First-principles data

We ran r2SCAN shifted to the HSE06 gap on HgZnO2 (Pna21) and found that its index of refraction along a at a wavelength of 589 nm is 2.02, its refractive index along the b axis at 589 nm is 2.37 and its refractive index nc at 589 nm is 2.01. When trigonal cesium sodium mercury chloride Cs₃NaHg₂Cl₈ (#164) is calculated with r2SCAN + SOC, the valence-band spin splitting Δv is 0.00 meV, the linear-in-k valence-band spin-splitting parameter is 0.00 eV Å, the conduction-electron spin splitting is 0.00 meV and the linear spin-splitting coefficient of the conduction band is 0.00 eV Å. When orthorhombic cesium magnesium plutonium selenide CsMgPuSe₃ (#63) is calculated with r2SCAN+rVV10, the modulus of the magnesium nuclear quadrupole coupling e²Qq/h is 6.19 MHz and the highest Mg NQR frequency is 1.82 MHz. When hexagonal Rh₂SbTe₂ (#194) is calculated with r2SCAN+rVV10, the absorption cross section per unit volume of a small sphere in water from 400 to 700 nm is 18 μm²/μm³ and the absorption cross section per unit volume of a small sphere in water from 700 to 1350 nm is 4.9 μm²/μm³.